formula & space group & case & method & remark & result \\
\hline
amorphous oxide with a metal composition of In:Ga:Zn = 1:2:1 & - & O atom (bonded to 3 Ga; 3.51 Å from the defect) at interstitial H (charge -1; as a hydroxyl; nearest metals Zn at 2.3 Å, Ga at 2.4 Å, Zn at 2.9 Å, In at 2.9 Å and Ga at 3.0 Å) & HSE06 on r²SCAN geometries & such values missed their lab check; a learned potential made the glass; metals trap two of the electrons, and in HSE06 such forms are almost never as stable as charge +1; includes a lasting rearrangement of the glass & oxygen-17 quadrupolar coupling C_Q 6.66 MHz \\
monoclinic β polymorph of Ga$_2$O$_3$ (C2/m) with Ga-site Ge doping (site fraction 8.33%, dopant density 3.2×10²¹/cm³) & - & periodic array of neutral dopants, site beside 4 O, at the undoped r2SCAN lattice, site symmetry m & r2SCAN & not checked against measurements; another form is close in energy, and other methods may prefer it & lattice strain along a if the cell were freed 0.700 %; lattice strain along b if the cell were freed 0.169 %; lattice strain normal to a and b if the cell were freed 0.659 %; solute lattice expansion coefficient (linear strain per solute number density) 1.60 Å³; calculated bandgap shift caused solely by the dopants' lattice strain -0.126 eV \\
CH$_3$C* → CH$_3$* + C* on Mo(321) & - & - & rev-vdW-DF2 & - & C–C distance at the transition state (breaking bond) 2.12 Å; absolute value of the transition-state imaginary frequency, frozen slab 437 cm^-1; transition-state net Bader charge of the adsorbate -1.21 e; zero-point energy correction to the forward activation energy -0.08 eV \\
pair of neutral Al and Ca atoms in vacuum & - & lowest electronic state found, relative to the separate atoms & scalar-relativistic ωB97M-V & not checked against measurements & two-body interaction energy at 1 Å separation 80.11 eV; two-body interaction energy at 1.1 Å separation 54.27 eV; two-body interaction energy at 1.2 Å separation 36.57 eV; two-body interaction energy at 1.3 Å separation 25.06 eV; two-body interaction energy at 1.4 Å separation 17.60 eV; two-body interaction energy at 1.5 Å separation 12.70 eV \\
Al & Fm-3m & unsupported 0.4-nm-thick nanosheet with (100) faces, made, 2 atomic layers & RPBE on rescaled r²SCAN geometries & this method missed its lab check on elements' work functions & work function Φ 4.36 eV \\
pristine MgO(100) & - & C atom (bonded to 3 H and C) of intact adsorbed EtOH, coverage 0.71 per nm² & HSE06 ΔSCF on r²SCAN+rVV10 geometries & not checked against measurements & core-level C 1s binding-energy shift (relative to C bonded to 3 H and C in gaseous EtOH) -0.78 eV \\
amorphous In-Ga-Zn oxide (In:Ga:Zn = 4:2:3) & - & In atom (bonded to 5 O; 2.78 Å from the defect) at interstitial H (charge -1; as a hydroxyl; nearest metals In at 2.3 Å, In at 2.5 Å, Zn at 2.5 Å, In at 2.6 Å and In at 2.8 Å) & HSE06 on r²SCAN geometries & such values missed their lab check, which had only other elements; a learned potential made the glass; metals trap two of the electrons, and in HSE06 such forms are almost never as stable as charge +1 & C_Q(¹¹⁵In) 358 MHz \\
gas-phase reaction Ir(hfac)(C2H4)2 → Ir(hfac)(C2H4) + C2H4 & - & hfac: hexafluoroacetylacetonato & ωB97M-V//PBE0-D3(BJ) & not checked against measurements & BDE_298 228.6 kJ/mol; free energy change ΔG for the reaction at 298 K, 1 bar 174 kJ/mol; free energy change ΔG for the reaction at 500 K, 1 bar 136 kJ/mol; free energy change ΔG for the reaction at 700 K, 1 bar 99 kJ/mol \\
a-InGaZnO$_4$ model prepared by cooling at 270 K/ps & - & In atom (bonded to 5 O; 3.11 Å from the defect) at interstitial H (charge +1; as a hydroxyl; nearest metals Zn at 2.5 Å, In at 2.8 Å, In at 2.8 Å, Ga at 3.0 Å and In at 3.1 Å) & LAK on r²SCAN geometries & such values missed their lab check, which had only other elements; a learned potential made the glass & C_Q(¹¹⁵In) 170 MHz \\
SiGe & F-43m & primary Ge recoil, bonded to 4 Si, 144-atom cell at 0 K, kicked about 3° off [111], 68° from pointing at a bonded neighbour, on a line that passes 2.1 Å from the Si atom 4.1 Å ahead, one trajectory after a recoil of 13.1 eV & HSE06 on r²SCAN geometries & not checked against measurements & stored defect energy after relaxation 7.29 eV \\
clean (110) surface of tungsten & - & MoO2Cl2 adsorbed on a full inhibitor layer of bis(dimethylamino)dimethylsilane (bound by SiMe2(NMe2)2 → SiC4H12N* + C2H6N*; 1.3 per nm²), less one molecule per cell,, 1.48 nm² cell & transition-state theory on rev-vdW-DF2//r²SCAN+rVV10 & not checked against measurements; with estimated vibrations & Arrhenius activation energy of molecular desorption at 400 °C 3.88 eV; 250 °C rate constant for desorption as the intact molecule, as log10(k/s⁻¹) -19.4; 400 °C rate constant for desorption as the intact molecule, as log10(k/s⁻¹) -11.0; 550 °C rate constant for desorption as the intact molecule, as log10(k/s⁻¹) -5.8 \\
amorphous oxide with a metal composition of In:Ga:Zn = 4:1:1 & - & O atom (neighbours In at 2.05 Å (which has 5 O), In at 2.07 Å (5 O), In at 2.14 Å (4 O); 2.44 Å from the defect) at an O vacancy (charge 0; the missing O was bonded to 4 In; nearest metals In at 1.6 Å, In at 2.0 Å, In at 2.2 Å, In at 2.6 Å and Ga at 3.7 Å), 1 eV broadening, energy scale calibrated to ZnO's measured peak & r²SCAN with half a core hole & such values missed their lab check; a learned potential made the glass; it may ionize in a larger cell & X-ray absorption onset E$_{onset}$ at the O K edge (0.25 Mb criterion) 530.67 eV; center of mass of the O K-edge XAS spectrum between 528 and 548 eV 538.25 eV; oxygen K-edge absorption peak energy (1st of 5 peaks) 532.6 eV; O K-edge NEXAFS peak energy (2nd peak out of 5) 535.9 eV; O K-edge XANES peak position (peak 3 of 5) 540.4 eV; photon energy of the 4th of 5 absorption maxima at the oxygen K edge 542.1 eV \\
amorphous oxide with a metal composition of In:Ga:Zn = 1:3:2 & - & O atom (bonded to 2 Ga and 1 Zn; 3.49 Å from the defect) at interstitial H (charge -1; as H on metal; nearest metals Ga at 1.6 Å, Ga at 2.5 Å, Zn at 2.8 Å, Zn at 2.9 Å and Zn at 3.4 Å) & r2SCAN & such values missed their lab check; a learned potential made the glass; usually not the lowest form at this charge; includes a lasting rearrangement of the glass & oxygen-17 quadrupolar coupling C_Q -4.41 MHz; asymmetry η$_Q$ of the quadrupole coupling tensor 0.71 \\
slab model of the orthorhombic Pca21 ZrO$_2$ (101) surface (free-standing, 8 cation layers) & - & polar axis c, with 1 × (O²⁻ added on the positive face and O²⁻ taken off on the negative face) per 37 Å² cell & one-shot HSE06 on r²SCAN+rVV10 orbitals and geometries & not checked against measurements & bulk energy difference ΔE, parent phase minus monoclinic (P21/c) phase 62.4 meV per cation; IE shift vs. bare film (from bulk E$_v$, avg. of both faces) -0.64 eV \\
Mg at the Σ5 (310)[001] symmetric tilt grain boundary in fcc Cu & - & one solute atom per 0.81 nm² & r2SCAN & not checked against measurements & free surface segregation energy E$_{seg}$ (bulk Cu substitutional reference, as-cleaved solute site, exothermic negative) -0.74 eV \\
gaseous SiMe(OiPr) & - & name: isopropoxo(methyl)silicon & ωB97M-V//ωB97X-D3(BJ) & not checked against measurements & adiabatic electron affinity (EA_a) 0.00 eV \\
(001)-oriented freestanding β-Ga$_2$O$_3$ (C2/m) film 2 cation layers thick & - & indexed on a 12.2 × 3.0 × 5.8 Å cell, bare & r²SCAN+rVV10 & not checked against measurements; the film left that phase as it relaxed, and what it became depends on the search & average cation Bader charge in cation layer 1 from the surface (averaged over both surfaces) 1.91 e \\
GaAs & - & nearest-neighbor B$_{\mathrm{Ga}}$–H$_{\mathrm{i}}$ pair, charge +1, atom: Ga with 1 H at 1.92 Å and 3 As at 2.39 to 2.40 Å, 1.9 Å from the defect & r2SCAN & - & ground-state q$_{Bader}$(Ga) 0.65 e; defect-induced change in the Bader charge on gallium -0.02 e \\
amorphous Al$_2$O$_3$ (7.2 OH/nm²) after the reaction Ru(dmbd)(CO)$_3$ → Ru(dmbd)(CO)$_2$* + CO & - & reaction Ru(dmbd)(CO)2* + H2 → Ru(dmbd)(CO)(H2)* + CO (with the co-reactant's H-H bond parted), 1.11 nm² cell & rev-vdW-DF2//r²SCAN+rVV10 & not checked against measurements; one patch of a glass that a learned potential made; the slab has a lower form & E$_{TS}$ − E$_{IS}$, with the adsorbed state as initial state (IS) 1.72 eV; TS energy relative to separated reactants 1.62 eV; energy change of reaction from isolated reactants to adsorbed products 1.10 eV; reaction energy from the separated reactants to the separated products 1.40 eV; energy required to desorb the gaseous product 0.30 eV \\
bare Si(100) slab with p(2×2) dimer buckling & - & Cl atom (in Cl4Ta; bonded to Ta; one of 3 alike) of reacted TaCl5 (split into Cl4Ta (on Si) and Cl (on Si)), coverage 0.85 per nm² & r²SCAN on r²SCAN+rVV10 geometries & other products may be lower & Bader atomic charge q(Cl) in the electronic ground state -0.56 e; range of initial-state Cl 2p3/2 core-level shifts among like atoms (max − min) 0.19 eV \\
β-Si$_3$N$_4$(0001) substrate with reactive-site densities of 6.0 NH$_2$/nm² and 6.0 NH/nm² & - & reaction N-H* + N-SiH(NMe2)2* → (N)2SiH(NMe2)* + HNMe2 (later ligand exchange; following N-H* + SiH(NMe2)3 → N-SiH(NMe2)2* + HNMe2; the grafted Si is bonded to one NH of the surface), 1.50 nm² cell & HSE06-D3(BJ)//r²SCAN+rVV10 & not checked against measurements; may be largely strain & net reaction energy to the desorbed, separated products 1.38 eV; pre-desorption reaction energy (to adsorbed products) 1.08 eV; energy of desorption of the gaseous product 0.31 eV \\
gaseous MoO2Br & - & name: bromodioxomolybdenum & ωB97M-V without VV10//ωB97X-D3(BJ) & - & net dipole moment 1.99 D \\
2H-phase MoS$_2$ (P63/mmc) with 12.5% substitution of Re for Mo (dopant density 2.3×10²¹ cm⁻³) & - & bulk layered crystal, periodic array of neutral dopants, at the undoped r2SCAN+rVV10 lattice, no spin-orbit coupling & r²SCAN on r²SCAN+rVV10 geometries & the same calculation in HSE06 missed its lab check & calculated host band gap change from the same number of free electrons alone (jellium countercharge, no dopant atoms) -0.012 eV \\
ordinary-density a-SiO$_2$ constructed with a bond-switching algorithm & - & one CO2 molecule, at one cell's bottleneck, in a ring of 8 Si and 8 O atoms, centred 2.42 Å from the nearest atom of the undisturbed glass, closest contact O to O 2.63 Å & rev-vdW-DF2 on r²SCAN+rVV10 geometries & not checked against measurements; the glass is a bond-switching model & activation energy of permeability (peak of the lowest-barrier path across the glass, gas-phase reference) 0.22 eV; E$_{TS}$ − E$_{min}$ for diffusion (TS: highest point of the easiest path through the glass, min: lowest-energy site) 0.71 eV \\
clean Si(111)-2×2 with adatoms & - & neutral In atom on Si's site, 1.54 nm² cell & r²SCAN+rVV10 & this method missed its lab check; the reference has a trapped carrier, so it depends on that one's depth & segregation energy from the sixth atomic layer to an adatom's place (negative if favourable) -1.92 eV; segregation energy from the sixth atomic layer to the top atomic layer (a site that bears an adatom) (negative if favourable) -1.27 eV; segregation energy from the sixth atomic layer to the top atomic layer (a threefold site) (negative if favourable) -0.82 eV; subsurface segregation energy from layer 6 to layer 2, negative if favored -0.68 eV; E$_{seg}$(6→3), negative = favourable -0.49 eV \\
atomic nitrogen incorporated interstitially just below the (111)-oriented Rh surface & - & 1.8 N atoms/nm², most stable site 2.15 to 4.3 Å deep & r²SCAN+rVV10 on rescaled rev-vdW-DF2 geometries & the same calculation in rev-vdW-DF2 missed its lab check on pure metals; the slab may have a lower magnetic state & energy change on absorbing one nitrogen atom from NH$_3$ gas, leaving 3/2 H$_2$ in the gas phase (negative if energy is released) 2.71 eV; energy relative to adsorbed N 2.29 eV \\
atomic O adsorbed on chlorinated monoclinic HfO2(-111), with 2.3 terminal Cl and 6.9 bridging Cl per nm² & - & coverage 0.76 per nm² & r²SCAN+rVV10 & a bond of the surface opens & Bader charge on the adsorbate (net, positive for electron loss) -1.33 e; shift in the local vacuum level above the surface upon adsorption -0.38 eV; absolute net spin population of the adsorbate from Hirshfeld analysis 0.00 Bohr magnetons \\
ScCp3 adsorbed on Al/Sc-terminated Al3Sc(111) & - & - & detailed balance with unit sticking on optB88-vdW//rev-vdW-DF2 & the same calculation in rev-vdW-DF2 missed its lab check on binding energies & log10(k$_{des}$/s⁻¹) at 200 °C 2.1; log10(k$_{des}$/s⁻¹) at 300 °C 4.8; log10(k$_{des}$/s⁻¹) at 400 °C 6.6 \\
amorphous oxide with a metal composition of In:Ga:Zn = 10:1:1 & - & O atom (of those within 4 Å) whose 1s level changes most at an O vacancy holding one H (charge +1) & HSE06 ΔSCF on r²SCAN geometries & not checked against measurements; a learned potential made the glass; without the cell's charged background, about 0.2 eV higher per unit of positive charge & average O 1s chemical shift from the mean oxygen binding energy in the defect-free film (12 sites) 0.34 eV; E$_b$(O 1s, lowest of 12 sites) − E$_b$(O 1s, defect-free film mean) -0.20 eV; highest O 1s core-level shift among 12 sites, relative to the mean O 1s binding energy of the defect-free film 0.89 eV; O 1s core-level shift (CLS) averaged over the 3 sites with 3 In as bonded neighbours and referenced to the mean O binding energy in the defect-free film 0.11 eV; O 1s core-level shift (CLS) averaged over the 3 sites with 4 In as bonded neighbours and referenced to the mean O binding energy in the defect-free film 0.22 eV \\
amorphous Ga-Zn oxide (Ga:Zn = 2:1) & - & Ga atom (neighbours O at 1.81, 1.84, 1.86 and 1.86 Å; nearest metal Zn at 3.12 Å; 4.67 Å from the defect) at an O vacancy (charge +1; the missing O was bonded to 2 Ga and 1 Zn; nearest metals Zn at 1.6 Å, Ga at 1.7 Å, Ga at 3.1 Å, Ga at 3.3 Å and Ga at 3.3 Å) & r2SCAN & a learned potential made the glass; this form is never the stable one in HSE06 & s contribution to the local spin moment in the PAW sphere 0.002 electrons; on-site p spin magnetisation within the PAW radius 0.002 electrons; net spin of d character in the atom's projector augmented-wave sphere 0.001 electrons \\
wurtzite GaN doped with 50% In on the cation sites & - & stress-free, one quasi-random Ga24In24N48 cell & r2SCAN & not checked against measurements & lattice parameter a 3.365 Å; lattice constant c 5.447 Å \\
4H-SiC & P63mc & vacancy of C, on the quasi-cubic site of C, net spin 1 μB at charge +1 and 0 μB at charge 0, in a metastable form at charge 0 & HSE06 & such energies were too low in their lab check & vertical photoluminescence energy for electron capture at charge +1 0.73 eV; vertical excitation energy from the defect level to the CBM, initial charge state 0 2.10 eV; classical (Franck-Condon) emission energy for radiative hole capture at charge 0 1.04 eV; vertical valence-band-to-defect transition energy, initial charge +1 2.41 eV \\